Simulation summary

| Crystal | Functional | Nearest-neighbour distance to Ir at the preferred adsorption site [Å] | Adatom z coordinate at its ground-state site, with the clean surface's topmost atom at z = 0 [Å] | QTAIM (Bader) charge at the minimum-energy site [e] | Size of the adatom's Hirshfeld spin moment at its lowest-energy binding site [μB] |
|---|---|---|---|---|---|
| a single Y adatom on Ir(100) | r2SCAN+rVV10 | 2.79 | 2.04 | 1.65 | 0.00 |